DFT results

Compound & Symmetry & System & Method & Remark & Result \\
\hline
two-atom system of uncharged Al and Y in free space & - & lowest electronic state found, head-on collision, by centre-of-mass energy & scalar-relativistic PBE0 & not checked against measurements & distance of closest approach (at 1 eV) 2.077 Å; distance of closest approach (at 3 eV) 1.896 Å; distance of closest approach (at 10 eV) 1.600 Å; distance of closest approach (at 30 eV) 1.323 Å; distance of closest approach (at 100 eV) 1.017 Å; distance of closest approach (at 300 eV) 0.734 Å \\
amorphous HfO₂ with 6.7 OH/nm² & - & inhibitor layer of trimethylamine (bound by NMe3 → NMe3*), 1.19 nm² cell & ωB97M-V//r2SCAN+rVV10 & r2SCAN+rVV10 missed its lab check on layers' densities and losses; one more molecule would fit; one patch of a glass that a learned potential made; this layer may not form & reaction energy per added molecule (from 0.8 to 1.7 per nm²) -0.81 eV; reaction energy per added molecule (from 1.7 to 2.5 per nm²) -0.56 eV \\
Ru(0001), with a quarter layer of O in hcp hollows (2×2) & - & Ti atom (bonded to 4 Cl, and to O and Ru of the surface) of intact adsorbed TiCl4, coverage 0.99 per nm² & r2SCAN on r2SCAN+rVV10 geometries & partly dissociated, with a bond stretched by over 18%; at best metastable, as a reacted form is lower; a bond of the surface opens & Bader charge of Ti (ground state) 1.96 e; Bader charge of Ti (with the core hole, counting its charge) 1.62 e; adsorbate's gain of Bader electrons with the core hole (which overstates the charge transfer) 1.18 \\
one Na atom on free-standing pristine monolayer 1H-NbS2 & - & where it lands & rev-vdW-DF2 & - & Bader charge of Na 0.89 e; Hirshfeld moment of Na 0.00 μB; net spin moment 0 μB; shortest Na-S distance 2.76 Å; shortest Na-Nb distance 3.57 Å \\
interstitial O in amorphous In-Ga-Zn oxide (In:Ga:Zn = 1:3:6) & - & at a site where it rests at charge 0 as a peroxide ion, with O bonded to Ga at 1.94 Å, Ga at 1.97 Å, Zn at 2.35 Å, and O bonded to Zn at 2.06 Å, Zn at 2.32 Å, Zn at 2.49 Å, Fermi level at the conduction band minimum, against ½O2 & DD-PBE0 & a learned potential made the glass; not checked against measurements, and a related check on crystals missed; one site in one model & formation energy (charge 0) 1.19 eV; formation energy (charge -2) -2.55 eV \\
hydrogen abstraction from Ta(CH₃CH(CH₂)CH₃)(CH₃)₃Cl* by the Al-terminated Al₃Ta(110) surface to form Ta(CH₃C(CH₂)CH₃)(CH₃)₃Cl* and H* & - & - & RPBE//rev-vdW-DF2 & this method puts whole depositions too far uphill & reaction energy (each species adsorbed separately) 0.83 eV \\
isolated Ru adatom on the bare NiAl(110) surface & - & - & r2SCAN+rVV10 & this method missed its lab check on barriers & hopping diffusion barrier in the easiest direction 0.632 eV \\
the gas-phase reaction HfCpCl3 + SiH3OSiOSiH3 → Hf(SiCl(OSiH3)2)CpCl2 & - & second reactant: a molecular model of a twofold Si, which is a silylene; surface modeled: silica & r2SCAN-D4//ωB97X-D3(BJ) & not checked against measurements & reaction enthalpy at 298 K -74.8 kJ/mol \\
the aqueous cleavage of the Si-O bond of SiF3-OSi(OSiH3)3 (a cluster model of SiO2) by OH⁻ & - & 3 further explicit waters, etchant at 1 mol/L, associative path & B3LYP-D4/C-PCM & this method missed its lab check & Gibbs energy rise at 25 °C (between the two points that set ωB97M-V's barrier) 67.8 kJ/mol \\
low-density amorphous structure of InGaZnO₄ at 5.53 grams per cubic centimetre & - & O atom (bonded to 1 In, 1 Ga and 1 Zn; 1.62 Å from the defect) at interstitial H (charge -1; as a hydroxyl; nearest metals Ga at 2.3 Å, Zn at 2.4 Å, Zn at 2.7 Å, Ga at 2.8 Å and In at 2.9 Å) & LAK on r2SCAN geometries & such values missed their lab check; a learned potential made the glass; metals trap two of the electrons, and in HSE06 such forms are almost never as stable as charge +1 & quadrupole coupling C_Q of ¹⁷O 3.68 MHz \\
S at the Rh/TaN coincidence phase boundary, (111) plane of Rh against the N-terminated (0001) plane of WC-type TaN & - & one solute atom per 1.00 nm², matched at 16:13 surface cells, rotated by 13.9°, TaN strained by 1.5% and 1.5% & r²SCAN & not checked against measurements; an idealized interface, with no sites tried inside the TaN; the fracture surfaces are metastable; the host has moments that may be an artifact & free-surface segregation energy from a substitutional site in bulk Rh (negative if bound) (solute on the Rh fracture surface) -3.51 eV \\
AgIn₃Zr₅ & P6₃/mcm & r2SCAN structure & HSE06 + Boltzmann transport with a constant mean free path & the same calculation in r2SCAN missed its lab check; a component's sign depends on the scattering that is assumed; so anisotropic that a polycrystal's value can lie far from the mean & ordinary weak-field Hall coefficient at 295 K (negative if electron-like) (field along a) -0.829 ×10⁻¹⁰ m³/C; ordinary weak-field Hall coefficient at 295 K (negative if electron-like) (field along c) 5.86 ×10⁻¹⁰ m³/C; ordinary weak-field Hall coefficient at 295 K (negative if electron-like) (averaged over directions) 1.40 ×10⁻¹⁰ m³/C \\
layered hexagonal AlN doped with 8.33 cat% B, held flat & - & clamped to the wurtzite phase's (0001) plane at +2% biaxial strain, one quasi-random Al44B4N48 cell & PBEsol & the same calculation in HSE06 missed its lab check & calculated band gap (counting any defect levels) 3.25 eV \\
β-trisilicon tetranitride & P6₃/m & complex of the O interstitial and substitutional C on the N site (Oᵢ–C_N), charge +2, spin 1/2, on the N site with 3 Si at a mean 1.73 Å, about C1 symmetry, nucleus: Si with 4 N at 1.70 to 1.92 Å, 2.75 Å from the atom with the most spin & HSE06 & the isotropic part lacks core polarization & isotropic ²⁹Si hyperfine coupling a -59.2 MHz; axial ²⁹Si hyperfine coupling b (A∥ = a + 2b) -3.54 MHz \\
CH on the (111) surface of rhodium precovered with 6.0 CO species per nm² & - & 1.01 nm² cell & RPBE//rev-vdW-DF2 & the same calculation in rev-vdW-DF2 missed its lab check on clean surfaces & formation energy (against CH4(g) and H2(g)) 1.12 eV; change in adsorption energy from the clean surface (positive if weaker) 0.11 eV \\
amorphous In-Zn mixed oxide with a molar In-to-Zn ratio of 5:1 & - & O atom (bonded to 4 In; 3.42 Å from the defect) at an O vacancy (charge 0; the missing O was bonded to 3 In; nearest metals In at 1.9 Å, In at 2.5 Å, In at 2.5 Å, In at 3.1 Å and In at 3.3 Å) & HSE06 on r2SCAN geometries & such values missed their lab check; a learned potential made the glass; it may ionize in a larger cell & quadrupole coupling C_Q of ¹⁷O -2.45 MHz \\